Simulation summary

Task: estimate the PBEsol result for the band of the symmetric N-C stretch of CH3 bonded to N (one mode per cell) at the reacting site after the step O-Hf(C5H5)(NMe2)2* → O-HfH(C5H5)(NMe2)* + MeN=CH2 (earlier: HfCp(NMe2)3 binds at O-H and loses NMe2 as HNMe2) on α-cristobalite SiO<sub>2</sub>(101) with a single-silanol density of 4.9 nm⁻² (cell area 1.6 nm²) (remark: such values missed their lab check in r2SCAN+rVV10; the product may have lower forms).
Answer: harmonic frequency 952 1/cm